Computed values

Within rev-vdW-DF2, SiCl2CH3* → SiClCH3* + Cl* on the Mo/Si-terminated (110) surface of tetragonal MoSi2 is found to have a breaking Si-Cl bond distance at the TS of 2.92 Å, a magnitude of the imaginary vibrational wavenumber at the saddle point, slab kept rigid of 59 1/cm, a q_ads(TS), net Bader charge of -0.55 e and a ΔZPE‡ (forward) of -0.01 eV.

Within rev-vdW-DF2, SiCl4(ads) → SiCl3(ads) + Cl(ads) on TaSi2(10-12) (Si termination, Br precoverage 6.5 nm⁻²) (cell cross-section 1.53 nm^2) (remark: the barrier may be too high, as the path starts above the reactants' lowest state; the layer rearranges into a higher form than its reference, and a lower one may exist; DFT didn't follow the whole path) is found to have a breaking Si-Cl bond distance at the TS of 2.16 Å, a magnitude of the imaginary vibrational wavenumber at the saddle point, slab kept rigid of 85 1/cm, a q_ads(TS), net Bader charge of -0.33 e and a ΔZPE‡ (forward) of -0.02 eV.

Within rev-vdW-DF2, the reaction SiCl4* → SiCl3* + Cl* on Ni/Si-terminated NiSi(111) precovered with 1.9 (Cp) per nm² (1.54 nm² cell) (remark: the saddle is mainly another motion than the bond's breaking) is found to have a breaking Si-Cl bond distance at the TS of 2.10 Å, a magnitude of the imaginary vibrational wavenumber at the saddle point, slab kept rigid of 96 1/cm, a q_ads(TS), net Bader charge of -0.35 e and a ΔZPE‡ (forward) of -0.03 eV.

the reaction SiHCl3* → SiHCl2* + Cl* on Si-terminated IrSi(011) (axes b < a < c) precovered with 7.6 Cl per nm² (1.57 nm² cell) was studied in rev-vdW-DF2 (remark: the layer rearranges into a higher form than its reference, and a lower one may exist), where its breaking Si-Cl bond distance at the TS equals 2.30 Å, its magnitude of the imaginary vibrational wavenumber at the saddle point, slab kept rigid equals 148 1/cm, its q_ads(TS), net Bader charge equals -0.15 e and its ΔZPE‡ (forward) equals -0.08 eV.

Within rev-vdW-DF2, the surface reaction SiCl4* → SiCl3* + Cl* on the (110) face of CsCl-type RuSi with mixed Ru–Si termination and 2.1 preadsorbed C(CH2)3 per nm² (0.97 nm² cell, tmm: trimethylenemethane) (remark: DFT didn't follow the whole path) is found to have a breaking Si-Cl bond distance at the TS of 2.25 Å, a magnitude of the imaginary vibrational wavenumber at the saddle point, slab kept rigid of 117 1/cm, a q_ads(TS), net Bader charge of -0.33 e and a ΔZPE‡ (forward) of -0.03 eV.